DFT results

- amorphous HfO2 surface with an OH density of 6.7 nm⁻², reaction O-H* + Hf(MeCp)2Me2 → O-Hf(MeCp)2Me* + CH4 (Hf(MeCp)2Me2 = dimethylbis(methylcyclopentadienyl)hafnium), in-plane cell area 1.19 nm², pressure of the gas 10 Pa: transition-state theory on optB88-vdW//r²SCAN+rVV10 (remark: not checked against measurements; one patch of a glass that a learned potential made) Arrhenius desorption energy E_des of the gaseous product, T = 250 °C 0.22 eV, log10 of the first-order rate constant for desorption of the gaseous product in s⁻¹ at 250 °C 10.8